| Compound | Space group | Case | Functional | Result |
|---|---|---|---|---|
| calcium zinc oxysulfide | Cmc2_1 | at 600 K | r2SCAN | lattice thermal conductivity 3.3 W/(m K); isotopically pure lattice thermal conductivity 3.3 W/(m K); lattice thermal conductivity in 100 nm grains 2.4 W/(m K); lattice thermal diffusivity 1.5 mm²/s; isochoric heat capacity 2.27 MJ/(m³ K); heat capacity weighted anharmonic linewidth percent of frequency 3.6 |
| Zn2Sn3O8 | P63mc | - | r2SCAN | rms displacement along one axis at 298 K (Zn) 0.082 Å; rms displacement along one axis at 298 K (Sn) 0.066 Å; rms displacement along one axis at 298 K (O) 0.078 Å |
| neodymium oxybromide | P4/nmm | - | r2SCAN | highest polar longitudinal frequency 558 cm-1 |
| NaSrBO3 | P21/c | - | r2SCAN | electronic permittivity 2.80; ionic permittivity 6.38; refractive index 1.67; birefringence 0.051; reflectance below the gap 0.063; electronic polarisability 6.52 Å³ per formula unit |
| Hf3SiO8 | I-42m | - | r2SCAN | formation energy -3.57 eV/atom |
| MnFeS2 | P-4m2 | at 600 K | r2SCAN+rVV10 | median speed (heat carriers along the best direction) 2.3 km/s; median lifetime (heat carriers along the best direction) 7.1 ps |
| Co3MnSe4 | P-43m | - | r2SCAN | mean phonon frequency (Co) 172 cm-1; mean phonon frequency (Mn) 201 cm-1; mean phonon frequency (Se) 151 cm-1 |
| NiTiF6 | R-3 | - | r2SCAN+U and HSE06 | electronic permittivity 2.49; ionic permittivity 4.03; refractive index 1.58; birefringence 0.017; reflectance below the gap 0.050; electronic polarisability 8.00 Å³ per formula unit |
| V3AlC | Cmcm | - | r2SCAN | mean on site force constant (V) 222 N/m; mean on site force constant (Al) 178 N/m; mean on site force constant (C) 293 N/m |
| AgAlTeSe | I2_12_12_1 | holes | HSE06+SOC | Seebeck coefficient at 600 K (doping 1e+18 per cm³) 637 μV/K; Seebeck coefficient at 600 K (doping 1e+19 per cm³) 441 μV/K; Seebeck coefficient at 600 K (doping 1e+20 per cm³) 262 μV/K; Seebeck coefficient at 600 K (doping 1e+21 per cm³) 126 μV/K |
| Cs3(NH3)4F3 | I-43d | - | r2SCAN | mean phonon frequency (Cs) 56 cm-1; mean phonon frequency (N) 463 cm-1; mean phonon frequency (H) 1732 cm-1; mean phonon frequency (F) 165 cm-1 |
| Bi2SeS2 | Immm | - | HSE06+SOC | undoped conductivity over relaxation time (300 K) 0.00077 ×10¹⁸ per Ω m s; undoped conductivity over relaxation time (600 K) 0.12 ×10¹⁸ per Ω m s; undoped conductivity over relaxation time (900 K) 0.88 ×10¹⁸ per Ω m s |